HSE06 on r2SCAN geometries gives a Ga atom (bonded to 4 O; 3.73 Å from the defect) at an O vacancy holding one H (charge +1; as H on metal; the missing O was bonded to 1 Ga and 2 Zn; nearest metals Ga at 1.7 Å, Zn at 2.0 Å, Ga at 3.0 Å, Zn at 3.1 Å and Ga at 3.7 Å) in amorphous InGaZnO4 of low density (5.53 g/cm³) (remark: such values missed their lab check; a learned potential made the glass) a C_Q(⁷¹Ga) of -17.8 MHz.